DFT results

Crystal	Space group	Case	Theory	Remark	Result
Cu3AsSe3S	R3m	under 2 GPa	revTPSS	-	density of states within about 0.2 eV of the Fermi level 0.352 states/eV per atom
LaYCuZn	F-43m	in the unit cell of LaYAgZn	r2SCAN meta-GGA	-	density of states within about 0.2 eV of the Fermi level 0.785 states/eV per atom; mean Fermi velocity 3.927 10⁵ m/s
PbVO2H	P4/mmm	-	r2SCAN meta-GGA	not the ground state	density of states within about 0.2 eV of the Fermi level 0.363 states/eV per atom; spin polarisation near the Fermi level 97.71 %; largest spin moment on one atom 1.522 μB
Mg4LiAg2	R-3m	-	DFT (PBEsol)	-	density of states within about 0.2 eV of the Fermi level 0.377 states/eV per atom; shear modulus (Hill average) 18.39 GPa; Young's modulus (Hill average) 48.90 GPa; elastic constant C11 80.11 GPa; elastic constant C12 39.26 GPa; elastic constant C13 32.05 GPa
Nb2C	P-3m1	-2.4% uniaxial strain parallel to [0001]	MS1	-	density of states within about 0.2 eV of the Fermi level 0.425 states/eV per atom; mean Fermi velocity 3.297 10⁵ m/s; energy relative to the unstrained cell 10.42 meV/atom; uniaxial stress, positive in tension -9.623 GPa
rock-salt ZrN	Fm-3m	[001]–[110] shear strain: +2.25%	AM05	-	density of states within about 0.2 eV of the Fermi level 0.318 states/eV per atom; mean Fermi velocity 10.45 10⁵ m/s; energy relative to the unstrained cell 1.878 meV/atom; shear stress 2.459 GPa
AgTaCu2	P-6m2	-	TM	-	density of states within about 0.2 eV of the Fermi level 0.544 states/eV per atom; mean Fermi velocity 5.298 10⁵ m/s
PtNiSe4	P2/m	in the unit cell of PtNiS4	r2SCAN+D3(BJ)	-	density of states within about 0.2 eV of the Fermi level 0.435 states/eV per atom
Ca2RhPt3	R-3m	-	SCAN+rVV10	-	density of states within about 0.2 eV of the Fermi level 0.389 states/eV per atom
PtCu2Al4	Cmmm	-	DFT (PBEsol)	-	density of states within about 0.2 eV of the Fermi level 0.187 states/eV per atom; shear modulus (Hill average) 71.85 GPa; Young's modulus (Hill average) 183.8 GPa; Poisson's ratio (Hill average) 0.279; longitudinal speed of sound in a polycrystal 5.767 km/s; transverse speed of sound in a polycrystal 3.194 km/s
Cu6Zn2N	P4/mmm	-	SG4	-	density of states within about 0.2 eV of the Fermi level 0.268 states/eV per atom
La2NiAg	R3m	-	r2SCAN+rVV10	-	density of states within about 0.2 eV of the Fermi level 0.785 states/eV per atom; mean Fermi velocity 3.127 10⁵ m/s
Ge6SiC	P3m1	-	HISS	-	density of states within about 0.2 eV of the Fermi level 0.043 states/eV per atom
TaMoAs2	Imm2	-	SCAN+rVV10	-	density of states within about 0.2 eV of the Fermi level 0.332 states/eV per atom; mean Fermi velocity 5.095 10⁵ m/s
La2Cu2Sn	Cmmm	-	GAM	-	density of states within about 0.2 eV of the Fermi level 0.872 states/eV per atom; Drude plasma energy (mean over directions) 3.439 eV; resistivity times mean free path, ρλ (mean over directions) 15.25 10⁻¹⁶ Ω m²
Zr4CuAg	P4/mmm	in the unit cell of Zr4AuAg	LAK	-	density of states within about 0.2 eV of the Fermi level 0.575 states/eV per atom
TiHfB2	Amm2	-	r2SCAN meta-GGA	-	density of states within about 0.2 eV of the Fermi level 0.482 states/eV per atom; mean Fermi velocity 4.285 10⁵ m/s; Drude plasma energy (mean over directions) 4.766 eV; resistivity times mean free path, ρλ (mean over directions) 10.65 10⁻¹⁶ Ω m²
Pb2Hg2S3Se	R-3m	-	DFT-LDA	-	density of states within about 0.2 eV of the Fermi level 0.118 states/eV per atom
CaGaN	P4/mmm	-	rev-vdW-DF2	-	density of states within about 0.2 eV of the Fermi level 0.312 states/eV per atom; mean Fermi velocity 6.815 10⁵ m/s
Ti2TaBi	P4/mmm	-	LAK	-	density of states within about 0.2 eV of the Fermi level 0.853 states/eV per atom; mean Fermi velocity 3.205 10⁵ m/s
Ta3HfC4	Pmmm	-	DFT (PBEsol)	-	density of states within about 0.2 eV of the Fermi level 0.316 states/eV per atom; shear modulus (Hill average) 227.5 GPa; Young's modulus (Hill average) 551.8 GPa; Poisson's ratio (Hill average) 0.213; longitudinal speed of sound in a polycrystal 6.617 km/s; transverse speed of sound in a polycrystal 3.996 km/s
YAg2Zn2	I4/mmm	-	WC	-	density of states within about 0.2 eV of the Fermi level 0.528 states/eV per atom
PbSi6C	P3m1	-	v2-sregTM	-	density of states within about 0.2 eV of the Fermi level 0.227 states/eV per atom
CdY3N	Pm-3m	-	TM	-	density of states within about 0.2 eV of the Fermi level 0.869 states/eV per atom
MgRhZn	P-62m	-	TM	-	density of states within about 0.2 eV of the Fermi level 0.361 states/eV per atom
ZrRuC	P-62m	-	DFT-LDA	-	density of states within about 0.2 eV of the Fermi level 0.533 states/eV per atom
TaNiSi	P-62m	in the unit cell of ZrNiSi	r2SCAN+rVV10+SOC	-	density of states within about 0.2 eV of the Fermi level 0.809 states/eV per atom
La4PAsSb2	P2/m	+0.5% uniaxial strain parallel to [001]	HISS+SOC	-	density of states within about 0.2 eV of the Fermi level 0.050 states/eV per atom; energy relative to the unstrained cell 0.227 meV/atom; uniaxial stress, positive in tension 0.453 GPa
Ta2MoW5	P-4m2	-	DFT (PBEsol)	-	density of states within about 0.2 eV of the Fermi level 0.389 states/eV per atom; shear modulus (Hill average) 125.7 GPa; Young's modulus (Hill average) 329.4 GPa; elastic constant C11 455.6 GPa; elastic constant C12 222.3 GPa; elastic constant C13 188.5 GPa
SrAu2Si2	I4/mmm	-	DFT-LDA	-	density of states within about 0.2 eV of the Fermi level 0.312 states/eV per atom
MoRh	P2/m	on the lattice of NbRh	HISS	-	density of states within about 0.2 eV of the Fermi level 0.573 states/eV per atom
Lu2ZrIn	P4/mmm	on the lattice of Sc2ZrIn	optB88-vdW	-	density of states within about 0.2 eV of the Fermi level 0.954 states/eV per atom